1. SbB5As4O20 (I-4, tetragonal), neutral v_O center, oxygen-rich environment: r²SCAN ΔEf 2.1 eV
2. CsNbTeO6 (P4122, tetragonal), neutral v_O center, oxygen-rich environment: HSE06 ΔEf 2.2 eV
3. Y2Al2C3 (C2/m, monoclinic), neutral v_Al center, aluminum-rich environment: r²SCAN ΔEf 5.0 eV
4. Ti4Ni3Pd9 (P-6m2, hexagonal), neutral v_Ni center, nickel-rich environment: r²SCAN ΔEf 1.8 eV
5. strontium gallium tantalate (I4/m, tetragonal), neutral v_O center, oxygen-rich environment: r²SCAN ΔEf 6.0 eV
6. Ba3SrHf4O12 (Im-3m, cubic), neutral v_O center, oxygen-rich environment: r²SCAN ΔEf 7.1 eV
7. Cu2Th3S7 (P21/c, monoclinic), neutral v_S center, sulfur-rich environment: r²SCAN ΔEf 3.1 eV
8. Ba3MgCdSb2Te2 (R3m, rhombohedral), neutral v_Te center, tellurium-rich environment: r2SCAN+rVV10 ΔEf 4.3 eV
9. Ni3Ta7O20 (Cmmm), neutral O vacancy, O-rich: r²SCAN ΔEf 5.3 eV
10. ScRh3Ga2 (P-3m1, trigonal), neutral v_Ga center, gallium-rich environment: r²SCAN ΔEf 2.1 eV
11. Y4HfNb2O12 (C2/m, monoclinic), neutral v_Y center, yttrium-rich environment: r²SCAN ΔEf 6.7 eV
12. MgMo3Te4 (P-1, triclinic), neutral v_Te center, tellurium-rich environment: r²SCAN ΔEf 2.4 eV
13. BeCN2 (P-1), neutral Be vacancy, Be-rich: r²SCAN ΔEf 2.4 eV
14. KBa6CaBi3Te3 (R3, rhombohedral), neutral v_Te center, tellurium-rich environment: r2SCAN+rVV10 ΔEf 4.5 eV
15. LiSr2AlAs2Se (P2/m, monoclinic), neutral v_Se center, selenium-rich environment: r²SCAN ΔEf 5.1 eV
16. Li4Ca4Si2S5 (P-3m1, trigonal), neutral v_S center, sulfur-rich environment: r²SCAN ΔEf 5.3 eV